Calculated properties

## tetragonal AgCd2GaSe4 [I-42m], (100)-oriented surface, 9.0 Å slab
HSE06 results
surface energy σ: 0.52 J/m^2